At the DFT-r2SCAN level, the Vac<sub>In</sub>–N<sub>O</sub> center in bixbyite indium sesquioxide (charge +2, on the In site with 6 O at 2.13 to 2.23 Å, atom: In with 5 O at 2.07 to 2.17 Å, 2.3 Å from the defect) shows an In Bader charge q (ground state) of 1.86 e and a Bader charge difference Δq of In (defective minus pristine crystal) of -0.07 e.